DFT results

According to r2SCAN+rVV10 with HSE06 band edges, H on P's site in In4AsP3 in P-43m (an ordered alloy) has an E(0/2+) - E_VBM of 0.42 eV and an E_CBM - E(0/2+) of 0.73 eV.
According to r2SCAN meta-GGA, Rh in Fm-3m (in tension along [110], other stresses relaxed) has a lowest phonon frequency at 7.5% tensile strain (small-supercell wavevectors, translational modes excluded, negative if imaginary) of 1.62 THz.
According to optB88-vdW//r2SCAN+rVV10, tetrakis(dimethylamido)hafnium adsorbed on a full inhibitor layer of 3-hexyne (bound by hexyne → C6H9* + H*; 2.6 per nm²) on bare C54-TiSi2(001) (1.57 nm² cell) (remark: not checked against measurements; the slab has a lower form) has an adsorption energy of the intact molecule, negative when bound of -0.83 eV.
At the r2SCAN+rVV10 level, a freestanding (101)-oriented tetragonal HfO₂ (P42/nmc) thin film with a thickness of 5 cation layers (indexed on a 3.6 × 3.6 × 5.2 Å cell, with 4 H2O taken up on each face per 45 Å² cell) (remark: the same calculation in HSE06 missed its lab check; it may have no barrier to the lower form; some molecules are loosely bound and turn easily; sensitive to the arrangement of H; only metastable; the k-mesh can miss a band edge) shows a bulk-based ionization potential (IP) of the surface with higher E_vac of 6.49 eV and a bulk-referenced IP of the surface with the lower vacuum energy of 6.25 eV.
At the binary-encounter-Bethe (BEB) theory on Hartree-Fock orbitals with an ωB97M-V threshold level, gaseous PdCp(allyl) (name: (allyl)(cyclopentadienyl)palladium) (remark: not checked against measurements; Hartree-Fock's electronic state may differ from DFT's) shows a peak electron-impact TICS of 23.7 Å² and an electron energy at the ionization cross section maximum of 76 eV.
According to rev-vdW-DF2//r2SCAN+rVV10, the reaction O-SiMe3* + Si2Cl6 → O-Si(SiCl3)Cl2* + SiMe3Cl (inhibitor's displacement; following O-H* + SiMe3(NMe2) → O-SiMe3* + HNMe2; the grafted Si is bonded to one O of the surface; SiCl3 = trichlorosilyl) on OH-terminated α-cristobalite SiO₂(101), 4.9 single SiOH/nm² (1.63 nm² cell) (remark: not checked against measurements) has a forward reaction barrier from the adsorbed state of 2.83 eV, a transition state energy with respect to the isolated reactants of 2.28 eV, an energy barrier of the reverse surface reaction, from adsorbed products of 2.99 eV and an overall activation energy, largest rise from any state to a later one, with desorption included of 2.83 eV.
According to r2SCAN+rVV10, initially bare NiAl(110), after adsorbing 13.0 N per nm² (0.92 nm² cell) (remark: a rebuilt layer, which a real surface needn't reach) has a mean net Bader charge before modification, lifted surface Al atoms bonded to 3 added N atoms of 1.68 e, a mean net Bader charge after modification, lifted surface Al atoms bonded to 3 added N atoms of 2.45 e, an average pre-modification Al–Ni bond distance over the unbroken backbonds of lifted surface Al coordinated to 3 added N of 2.483 Å and a mean d(Al–Ni) of intact back bonds after modification (lifted surface Al bearing 3 added N) of 2.759 Å.
According to r2SCAN+rVV10, a free-standing (10-10) film of 12 cation layers cut from α (corundum, R-3c) Al2O3 (indexed on a 4.8 × 4.8 × 13.0 Å cell, with 3 × (O replaced by NH) on each face per 62 Å² cell) (remark: not checked against measurements) has a mean Bader charge of the cations in cation layer 1, counted inward from the surface and averaged over the two faces of 2.45 e, a mean Bader charge of the cations in cation layer 2, counted inward from the surface and averaged over the two faces of 2.50 e, a mean Bader charge of the cations in cation layer 3, counted inward from the surface and averaged over the two faces of 2.51 e, a mean Bader charge of the cations in cation layer 4, counted inward from the surface and averaged over the two faces of 2.52 e, a mean Bader charge of the cations in cation layer 5, counted inward from the surface and averaged over the two faces of 2.52 e and a mean Bader charge of the cations in cation layer 6, counted inward from the surface and averaged over the two faces of 2.52 e.
According to r2SCAN-D4//rev-vdW-DF2, crystalline AlCl₃ (layered structure, space group C2/m, 2 formula units per primitive cell) (remark: the same calculation in rev-vdW-DF2 missed its lab check on differences between like compounds; melting and decomposition are ignored) has a log10 VP (Pa, 25 °C) of -1.6, a log10 VP (Pa, 100 °C) of 2.4, a log10 VP (Pa, 150 °C) of 4.3, a log10 VP (Pa, 200 °C) of 5.7 and a sublimation temperature at 1 Torr vapor pressure of 367 K.
According to r2SCAN meta-GGA, a Ga atom (neighbours O at 1.81, 1.82 and 1.88 Å; H at 1.66 Å; nearest metal Ga at 3.01 Å; 1.66 Å from the defect) at an O vacancy holding two H (charge +2; as one H on metal and a hydroxyl; the missing O was bonded to 2 In and 1 Ga; nearest metals Ga at 1.9 Å, In at 2.3 Å, In at 2.3 Å, Ga at 3.6 Å and In at 3.7 Å) in amorphous In-Ga-O with In:Ga = 1:1 (remark: such values missed their lab check; a learned potential made the glass) has a quadrupole interaction constant C_Q of the ⁷¹Ga nucleus of -15.5 MHz and an electric-field-gradient (EFG) asymmetry η of 0.50.
According to CCSD(T)//ωB97X-D3(BJ), ion-pair production in the gas phase (e + SiCl(NH₂)₂ → SiCl(NH₂)⁺ + NH₂⁻ + e) (remark: not checked against measurements) has a thermodynamic energy threshold E_thr at 0 K of 10.76 eV.
According to r2SCAN on r2SCAN+rVV10 geometries, a Cl atom (bonded to Ti, and to In of the surface) of intact adsorbed TiCl4 on bare amorphous InGaZnO4 (coverage 0.86 per nm²) (remark: one small patch, and a learned potential made the glass) has a net Bader charge of the chlorine atom in the ground state of -0.62 e, a Bader charge on Cl in the core-hole state, including the charge of the hole of 0.03 e and a Bader electrons gained by the adsorbate upon core-hole creation (overestimates the charge transfer) of 0.23.